Computed values

When the etch step (*Si)2CF2 + F2(g) → (*Si)CF3 + *SiF (F2 breaking the C-Si back bond; once the site has reacted with 1 F2; C in place of the reacting Si atom) on Si(100)-(2×1), with one F on each dimer atom (1.18 nm² cell) is calculated with r2SCAN+rVV10, the change in outward dipole moment per cell after the reaction step and removal of any gaseous product, relative to the surface before the step is -0.03 e Å. We ran r2SCAN+rVV10 on the etch step (*O)3SiF + CHF3(g) → (*O)2SiF2 + *OCHF2 (CHF3 breaking the Si-O back bond) on OH-terminated amorphous SiO2 (4.1 OH nm⁻²) (at the Si atom initially bonded to one F (1.58 Å) and three O (1.60, 1.61, 1.63 Å), 1.63 Å bond cleaved, 1.45 nm² surface cell) (remark: one patch of a glass that a learned potential made; one site of one small amorphous model; the reference surface relaxed to a lower form; the saddle may be that of another motion; the surface is metastable, as it has a lower form) and found that its outward dipole moment of the cell at the TS relative to the unreacted surface is 0.26 e Å. When the etch step (*N)3Si(NH2) + HF(g) + HF(g) → (*N)2SiF(NH2) + *NH + HF(g) (HF breaking the Si-N back bond, with a second HF as the proton's relay) on β-phase Si3N4 (10-10) surface functionalized with NH2 at 4.5 groups/nm² and NH at 4.5 groups/nm² (simulation box with 1.32 nm² in-plane area) is calculated with r2SCAN+rVV10, the change in outward dipole moment per cell after the reaction step and removal of any gaseous product, relative to the surface before the step is 0.00 e Å. We ran r2SCAN+rVV10 on the etch step (*Ge)2(*GeH)Ge(OH) + HCl(g) → (*Ge)2(*GeH)GeCl + H2O(g) (HCl replacing OH) on germanium (100)-(2×1) surface whose dimers each carry one OH and one H, with OH always on the same side of the row (at the Ge that starts bonded to O at 1.80, Ge at 2.44, Ge at 2.45 and Ge at 2.52 Å, whose 1.80 Å bond breaks, 1.28 nm² cell) (remark: the saddle covers only a later part of the step) and found that its outward dipole moment of the cell at the TS relative to the unreacted surface is 0.01 e Å, its TS Hirshfeld charge (reacting Ge atom) is 0.17 e, its TS Hirshfeld charge (reacting O atom) is -0.23 e, its TS Hirshfeld charge (reacting Cl atom) is -0.20 e and its TS Hirshfeld charge (reacting H atom) is 0.14 e.